{"compound": "GaF3(01-12) at its sixfold site", "system": "top Ga atom (originally bonded to 6 F) carrying 1 OCH3 (the surface has 1 F fewer), 2.01 nm² cell", "method": "r2SCAN+rVV10", "remark": "a state may be metastable", "Bader atomic charge of Ga [e]": 2.19, "Q_Bader(ligands, total) [e]": -0.58, "outward atomic displacement of Ga [Å]": 0.05, "shortest gallium–surface bond length [Å]": 1.94, "CN of Ga to the surface (remaining bonds, excluding ligands)": 4}